compound	symmetry	case	method	remark	result
SrMgAgZn	#160	-	DFT-PBEsol	-	elastic constant C13 18.35 GPa; elastic constant C33 41.56 GPa; elastic constant C44 12.73 GPa; Poisson's ratio (Hill average) 0.290; longitudinal speed of sound in a polycrystal 3.563 km/s; transverse speed of sound in a polycrystal 1.938 km/s
ZrTi4	#87	-	PET-MAD-S 1.6 (machine-learned potential)	without LO-TO splitting	top optical phonon 193 cm-1
TaWMo4Al2	R-3m	(11-20) surface, 6.6 Å film	DFT-r2SCAN	-	mean distance to the nearest neighbour 2.672 Å; distance between the film's outermost nuclei 4.570 Å; shortest distance between two atoms 2.591 Å
Ti7TaC4	R3m	W substituting for Ta, 1 in 4	DFT-r2SCAN	-	density of states within about 0.4 eV of the Fermi level 0.560 states/eV per atom
Pt3AgCu8	Pmmm	Cd substituting for Cu (site 4 of 5), 1 in 32	DFT-PBEsol	-	density of states within about 0.4 eV of the Fermi level 0.433 states/eV per atom
CsRbBr2F2	#107	-	DFT-HSE06	-	computed band gap 3.80 eV
Cd4HgS4Se	#160	(11-20) face, 8.3 Å thick film	DFT-PBEsol	-	computed smallest direct gap 1.355 eV
YAu	-	(100) film, about 11 Å thick, with Pd for the outermost Au	DFT (LDA)	-	work function 3.03 eV